Simulation summary

PBEsol predicts that trigonal Ge3C (P3m1) has a lattice constant a of 3.603 Å, a lattice constant c of 12.21 Å, a density of 5.563 g/cm³, a mean distance to the nearest neighbour of 2.124 Å and a shortest distance between two atoms of 1.991 Å.